With DFT-PBEsol, we obtain for RuCoAl (Cmcm) (+0.8% biaxial strain in the (001) plane) an average DOS within approximately ±0.2 eV of the Fermi level of 0.907 states/eV per atom, an electron spin polarization in an energy window around E_F of -17.30 %, a maximum local spin moment of 1.579 Bohr magnetons, an E_strain of 1.965 meV/atom and an avg. in-plane stress (+ = tension) of 3.137 GPa.